We ran GFN1-xTB (tight binding) on Ga<sub>2</sub>InPAs<sub>2</sub> (P3m1) and found that its V/N is 24.2 Å^3/atom. We ran LDA on SrPtMnGe2 (I-4m2) (remark: doubtful) and found that its V/N is 18.0 Å^3/atom.